Simulation summary

Calculations on an oxygen self-interstitial (O_i) in β-dicalcium silicate with HSE (remark: further charges may be stable) yield a (0/-2) transition level above the valence band of 3.03 eV and a (0/-2) transition level below the conduction band of 3.61 eV. Calculations on a nitrogen vacancy (V_N) in Ca5Si2N6 [C2/m] (site multiplicity 4, Wyckoff letter i, coordinates 0.36, 0, 0.07) with DD-RSH-CAM (remark: further charges may be stable) yield a (+3/+2) triple donor level above the valence band of 1.01 eV, a (+3/+2) triple donor level below the conduction band of 3.36 eV, a (+2/+1) double donor level above the valence band of 1.33 eV, a (+2/+1) double donor level below the conduction band of 3.03 eV, a (+1/-1) transition level above the valence band of 3.02 eV and a (+1/-1) transition level below the conduction band of 1.34 eV. Calculations on a magnesium vacancy (V_Mg) in MgCdTe2 [Cm] (site 2a: 0.25 0 0.75) with r2SCAN+rVV10 with HSE06 band edges (remark: further charges may be stable) yield a (-1/-2) double acceptor level above the valence band of 1.06 eV and a (-1/-2) double acceptor level below the conduction band of 1.33 eV. Calculations on tantalum replacing yttrium (Ta_Y) in YAG (YAG) with DD-RSH-CAM yield a (+2/+1) double donor level above the valence band of 4.41 eV, a (+2/+1) double donor level below the conduction band of 3.74 eV, a (+1/0) donor level above the valence band of 5.96 eV, a donor ionization energy (+1/0) of 2.19 eV, an acceptor ionization energy (0/-1) of 7.49 eV and a (0/-1) acceptor level below the conduction band of 0.65 eV.